formula & space group & case & functional & result \\
\hline
GaSc$_{3}$O$_{6}$ & R3 & - & DFT-r2SCAN & lattice constant a 5.262 Å; lattice constant c 14.06 Å; density 4.439 g/cm³; mean distance to the nearest neighbour 2.016 Å \\
CoAgCu & Imm2 & at p = 3 GPa & DFT-PBEsol & lattice constant a 2.612 Å; lattice constant b 3.568 Å; lattice constant c 8.161 Å; density 10.06 g/cm³; mean distance to the nearest neighbour 2.546 Å; shortest distance from Cu to its first shell of neighbours 2.512 Å \\